Computed values

Compound	Space group	System	Functional	Volume [Å^3/atom]
Hf4C2TeSe	R3m	(2,2) superlattice	PBEsol	16